According to LAK on r2SCAN geometries, an O atom (bonded to 1 In, 1 Ga and 2 Zn; to 1 Ga and 2 Zn without the defect; 2.81 Å from the defect) at interstitial H (charge -1; as a hydroxyl; nearest metals Ga at 2.6 Å, Ga at 2.6 Å, Zn at 3.1 Å, Zn at 3.1 Å and Zn at 3.2 Å) in a-InGaZnO4 model prepared by cooling at 3 K/ps (remark: such values missed their lab check; a learned potential made the glass; metals trap two of the electrons, and in HSE06 such forms are almost never as stable as charge +1; includes a lasting rearrangement of the glass; the sign means little, as η is near 1) has an oxygen-17 quadrupolar coupling C_Q of 2.21 MHz. At the r2SCAN on HSE06 geometries level, a vacant O site in low quartz (SiO2) (charge -1, spin 1/2, about C1 symmetry, nucleus: O with 2 Si at 1.61 Å, 3.88 Å from the atom with the most spin) (remark: a lower, rearranged state exists) shows an oxygen-17 quadrupole coupling constant (QCC) of -5.31 MHz and an atomic spin population (Voronoi partitioning) of 0.014 electrons. At the RPBE//r2SCAN+rVV10 level, the reaction O-H* + InMe3 → O-InMe2* + CH4 (first ligand exchange) on hydroxylated monoclinic HfO2(001), with 7.6 bridging OH per nm² (1.06 nm² cell) (remark: not checked against measurements) shows a ΔE_ads of the pre-reaction complex (negative when bound) of 0.19 eV, an energy of the separated products relative to the separated reactants of -1.05 eV, an energy change on going from infinitely separated reactants to surface-bound products, before any desorb of -0.85 eV and a desorption energy E_des of the gaseous product of -0.20 eV. According to r2SCAN (VASP), substitutional W on the Ru site at the (111) intrinsic stacking fault in Ru (Fm-3m, no. 225) (ΔE = E(site) − E(bulk site)) (remark: not checked against measurements) has an E_seg (hexagonal stacking, 1.1 Å from the fault midplane) of 0.033 eV, a site energy at 3.2 Å from the fault center (cubic stacking) of 0.029 eV, a site energy at 5.4 Å from the fault center (cubic stacking) of -0.011 eV and a site energy at 9.8 Å from the fault center (cubic stacking) of 0.012 eV. According to RPBE//r2SCAN+rVV10, the reaction OH(surface) + 1/2 Cl2(g) → Cl(surface) + 1/2 O2(g) + 1/2 H2(g) on Si(100) 2×1 with each dimer OH-capped on one atom and H-capped on the other, the OH-capped atoms all on the same side of the row, and 1.7 Cl per nm² substituted for OH (1.18 nm² surface cell) (remark: r2SCAN+rVV10 missed its lab check on metals) has an average reaction energy from zero to this coverage of 1.26 eV. According to transition-state theory on optB88-vdW//r2SCAN+rVV10, the reaction [C4H9O3P]H* + MoOCl4 → [C4H9O3P]MoOCl3* + HCl at a full inhibitor layer of butylphosphonic acid (bound by BuPO3H2 → PC4H10O3* + ½ H2; 5.9 per nm²) on bare Mo(110) (1.54 nm² cell, gas at 10 Pa) (remark: not checked against measurements; each molecule is taken to wait as the bound ion; from a constrained structure, not a true saddle; its electronic state is in doubt; the adsorbed precursor is ionized, so this holds only at about one per cell; with estimated vibrations) has an Arrhenius activation energy of the reaction from the adsorbed state at 400 °C of 5.08 eV and a common logarithm of the forward reaction rate coefficient (per second, from the adsorbed state) at 400 °C of -25.8. At the r2SCAN level, (111) cleavage through a layer of substitutional Cr on Cu sites in Cu (Fm-3m, no. 225) (4.52 Cr atoms/nm² (1 per 4 primitive surface cells), charge-neutral supercell, cleaved between atomic layers 2.06 Å apart) shows an unrelaxed E_sep (opening δ = 0.25 Å) of 0.275 J m-2, an unrelaxed E_sep (opening δ = 0.45 Å) of 0.689 J m-2, an unrelaxed E_sep (opening δ = 0.5 Å) of 0.799 J m-2, an unrelaxed E_sep (opening δ = 0.65 Å) of 1.123 J m-2, an unrelaxed E_sep (opening δ = 0.9 Å) of 1.611 J m-2 and an unrelaxed E_sep (opening δ = 1.4 Å) of 2.313 J m-2.